Simulation summary

HSE06 ΔSCF on r2SCAN geometries gives Na at the Sr position (Na_{Sr}) in tetragonal SrTiO3 in I4/mcm (charge -1, atom: Sr with 12 O at 2.65 to 2.88 Å, 3.9 Å from the defect) (remark: such values missed their lab check, which had only other elements) a core-level Sr 3d binding-energy shift (relative to the perfect crystal) of 0.05 eV.
PBEsol ΔSCF on r2SCAN geometries gives a Si–Sr defect pair (Si_{La}–Sr_{La}) in hexagonal La2O3 in P-3m1 (charge -2, atom: Sr with 7 O at 2.44 to 3.03 Å, part of the defect) (remark: such values missed their lab check, which had only other elements) a core-level Sr 3d binding-energy shift (relative to Sr on La's site at charge -1) of 0.29 eV.